- HfSe3Zn (space group Cmc2_1): a calculation of effective masses (r²SCAN on HSE06+D3's structure, without spin-orbit coupling) direction-averaged hole mass 0.89 m_0, electron density-of-states effective mass 1.72 m_0, smallest principal value of the conduction-band effective mass tensor 0.28 m_0, heaviest principal electron mass 3.05 m_0, splitting between the lowest and next conduction bands at the conduction band minimum 0.34 eV, valence-band DOS effective mass 2.01 m_0
- cubic K2O3Sn2: r²SCAN+rVV10, averaged at 300 K direction-averaged hole mass 0.25 m_0
- CsGe2I6Tl (space group R3): r²SCAN+rVV10, averaged at 300 K direction-averaged hole mass 0.17 m_0
- Cl9Cs3GeMn2 (space group P6_3/mmc): r²SCAN+rVV10, averaged at 300 K direction-averaged hole mass 1.79 m_0
- HfS2Se (space group Pm): r²SCAN+D4, averaged at 300 K direction-averaged hole mass 0.82 m_0
- NaCuHfSe2S (space group Cmcm): r²SCAN, averaged at 300 K direction-averaged hole mass 0.54 m_0
- AgNaSe4W (space group I222): r²SCAN, averaged at 300 K direction-averaged hole mass 1.03 m_0
- zircon-type thorium germanate: a calculation of effective masses (r²SCAN on HSE06's structure, without spin-orbit coupling) direction-averaged hole mass 1.09 m_0, electron density-of-states effective mass 0.58 m_0, smallest principal value of the conduction-band effective mass tensor 0.38 m_0, heaviest principal electron mass 0.71 m_0, splitting between the lowest and next conduction bands at the conduction band minimum 1.28 eV, valence-band DOS effective mass 6.87 m_0
- Mo2Te6W (space group Cm): a calculation of effective masses (r²SCAN on HSE06+D3's structure, without spin-orbit coupling) direction-averaged hole mass 1.55 m_0, electron density-of-states effective mass 1.47 m_0, smallest principal value of the conduction-band effective mass tensor 0.39 m_0, heaviest principal electron mass 0.50 m_0, splitting between the lowest and next conduction bands at the conduction band minimum 0.68 eV, valence-band DOS effective mass 2.13 m_0
- AgCuS3Zr (space group Pmma): a calculation of effective masses (r²SCAN on HSE06's structure, without spin-orbit coupling) direction-averaged hole mass 0.59 m_0, electron density-of-states effective mass 0.48 m_0, smallest principal value of the conduction-band effective mass tensor 0.33 m_0, heaviest principal electron mass 0.93 m_0, splitting between the lowest and next conduction bands at the conduction band minimum 0.43 eV, valence-band DOS effective mass 0.89 m_0
- 2H-MoTe2 (space group P63/mmc): r²SCAN, averaged at 300 K direction-averaged hole mass 1.29 m_0
- As2Mn3 (space group Ibam): r²SCAN+rVV10, averaged at 300 K direction-averaged hole mass 1.53 m_0
- Hg4SiS6 (space group Cc): a calculation of effective masses (r²SCAN on HSE06's structure, without spin-orbit coupling) direction-averaged hole mass 1.93 m_0, electron density-of-states effective mass 0.14 m_0, smallest principal value of the conduction-band effective mass tensor 0.13 m_0, heaviest principal electron mass 0.16 m_0, splitting between the lowest and next conduction bands at the conduction band minimum 1.48 eV, valence-band DOS effective mass 3.62 m_0
- SiAs (space group P63/mmc): r²SCAN+rVV10, averaged at 300 K direction-averaged hole mass 0.339 m_0
- LaIn2I5 (space group Amm2): r²SCAN+rVV10, averaged at 300 K direction-averaged hole mass 0.51 m_0
- I2Rb (space group P-1): r²SCAN, averaged at 300 K direction-averaged hole mass 2.23 m_0
- Ac2O4TeTh (space group P4/mmm): r²SCAN, averaged at 300 K direction-averaged hole mass 0.67 m_0
- Cd(OH)Br (cadmium hydroxybromide) (space group Pnma): r²SCAN, averaged at 300 K direction-averaged hole mass 1.15 m_0
- PbO (lead(II) oxide) (space group R3m): r²SCAN, averaged at 300 K direction-averaged hole mass 0.466 m_0
- MgCN2 (space group R-3m): a calculation of effective masses (r²SCAN on HSE06's structure, without spin-orbit coupling) direction-averaged hole mass 1.59 m_0, electron density-of-states effective mass 2.23 m_0, smallest principal value of the conduction-band effective mass tensor 0.76 m_0, heaviest principal electron mass 1.08 m_0, splitting between the lowest and next conduction bands at the conduction band minimum 3.38 eV, valence-band DOS effective mass 3.29 m_0
- CdMgO6Sn2 (space group R3): a calculation of effective masses (r²SCAN on HSE06's structure, without spin-orbit coupling) direction-averaged hole mass 2.93 m_0, electron density-of-states effective mass 0.25 m_0, smallest principal value of the conduction-band effective mass tensor 0.25 m_0, heaviest principal electron mass 0.26 m_0, splitting between the lowest and next conduction bands at the conduction band minimum 3.75 eV, valence-band DOS effective mass 4.52 m_0
- Cs2O7Tl2V2 (space group P3m1): r²SCAN, averaged at 300 K direction-averaged hole mass 3.93 m_0
- NaP3Zn4 (space group R-3m): r²SCAN, averaged at 300 K direction-averaged hole mass 0.54 m_0
- monoclinic GaInO3: a calculation of effective masses (r²SCAN on HSE06's structure, without spin-orbit coupling) direction-averaged hole mass 3.84 m_0, electron density-of-states effective mass 0.24 m_0, smallest principal value of the conduction-band effective mass tensor 0.24 m_0, heaviest principal electron mass 0.26 m_0, splitting between the lowest and next conduction bands at the conduction band minimum 3.88 eV, valence-band DOS effective mass 12.56 m_0